{"formula": "3-layer InSe in γ-type (AbbA BccB CaaC) stacking", "case": "stacking written from the bottom layer up, anion sites capitalized, field D/ε0 applied normal to the layers, positive toward the top, no relaxation in the field, top vacuum referenced to bottom vacuum after subtracting the applied potential ramp", "xc": "HSE06 on r²SCAN+rVV10 geometries", "remark": "not checked against measurements", "electrostatic potential step at -2 V/nm [mV]": -4288.8, "electrostatic potential step at 0 V/nm [mV]": 1.4, "electrostatic potential step at 2 V/nm [mV]": 4291.5}